Simulation summary

crystal & symmetry & system & experiment & method & result \\
\hline
KFe$_{4}$Nb$_{3}$O$_{12}$ & P1, #1 & - & - & r²SCAN+U & theoretical density 4.72 g/cm³ \\
BaHS(OH) & Pnma, #62 & - & - & r²SCAN+rVV10 & theoretical density 3.79 g/cm³; decomposition energy (negative if stable) 59 meV/atom; cohesive energy per atom 4.14 eV/atom \\
OsV$_{2}$O$_{6}$ & P4$_{2}$/mnm, #136 & - & - & r²SCAN+U & theoretical density 6.93 g/cm³; total DOS at the Fermi energy 0.128 per eV per atom \\
rock-salt YSb & - & - & density 5.97 g/cm³ (298 K), cohesive energy 911 kJ/mol, or 4.72 eV per atom (heats of formation) & r²SCAN & theoretical density 5.84 g/cm³; cohesive energy per atom 4.73 eV/atom; total DOS at the Fermi energy 0.108 per eV per atom \\
K2NaCrO4 & I-4 & - & - & r²SCAN+U & theoretical density 2.76 g/cm³ \\
Cs2ScRe(CN)6 & Fm-3m & no spin & - & r²SCAN & theoretical density 3.48 g/cm³; cohesive energy per atom 5.99 eV/atom \\
Cr$_{3}$TiTe$_{6}$ & P$\bar{3}$1c, #163 & - & - & r²SCAN & theoretical density 6.19 g/cm³; decomposition energy (negative if stable) 3 meV/atom; cohesive energy per atom 3.44 eV/atom; total DOS at the Fermi energy 0.44 per eV per atom \\
Ag$_{3}$CuF$_{6}$ & P$\bar{3}$m1, #164 & - & - & r²SCAN & theoretical density 5.42 g/cm³; decomposition energy (negative if stable) 89 meV/atom; cohesive energy per atom 3.13 eV/atom \\
TaW$_{2}$Co$_{3}$P$_{3}$ & Amm2, #38 & - & - & PBE & theoretical density 12.11 g/cm³; decomposition energy (negative if stable) 26 meV/atom; cohesive energy per atom 6.15 eV/atom; total DOS at the Fermi energy 0.77 per eV per atom \\
Sb2O3 & P63 & - & Sb2O3 (phase not stated): density 5.5 g/cm³, cohesive energy 4.14 eV per atom (heats of formation) & PBE & theoretical density 3.44 g/cm³; cohesive energy per atom 4.21 eV/atom \\
Li$_{3}$SmTl$_{4}$ & Cmcm, #63 & - & - & r²SCAN & theoretical density 8.99 g/cm³; decomposition energy (negative if stable) 22 meV/atom; total DOS at the Fermi energy 0.40 per eV per atom \\
Dy2Pd2In & P4/mbm & - & - & PBE & theoretical density 9.75 g/cm³; decomposition energy (negative if stable) -13 meV/atom; total DOS at the Fermi energy 0.55 per eV per atom \\
ErS$_{2}$ & P4/nmm, #129 & - & - & PBEsol & theoretical density 6.94 g/cm³; total DOS at the Fermi energy 0.14 per eV per atom \\
K$_{2}$PbO$_{2}$F$_{2}$ & I4/mmm, #139 & - & - & r²SCAN+rVV10 & theoretical density 5.00 g/cm³; decomposition energy (negative if stable) 87 meV/atom; cohesive energy per atom 3.82 eV/atom \\
NaLi$_{4}$TaO$_{5}$ & C2/m, #12 & - & - & r²SCAN & theoretical density 4.54 g/cm³; cohesive energy per atom 5.13 eV/atom \\
cryolite-type Na$_{3}$YF$_{6}$ & - & - & - & r²SCAN & theoretical density 3.22 g/cm³; decomposition energy (negative if stable) 63 meV/atom; cohesive energy per atom 4.79 eV/atom \\